YGa3 (space group Pm-3m, No. 221) was studied in DFT-r2SCAN (remark: without LO-TO splitting), where its highest phonon wavenumber at q = 0 (without LO–TO splitting) equals 211 cm-1.
A 2D form of PbO (lead(II) oxide) (uniaxially strained in-plane by +2.4%, normal to a shortest lattice vector) was studied in WC, where its VBM depth below vacuum equals 4.80 eV.
Al2Ga2P3As (space group Pm, No. 6) (-1.6% strain applied along the [100] axis) was studied in PET-OMAD-S (machine-learned potential), where its volume per atom equals 20.7 Å³ per atom.
A sheet of PbSe was studied in SevenNet-l3i5 (machine-learned potential), where its mean 2D Young's modulus equals 38.93 N/m.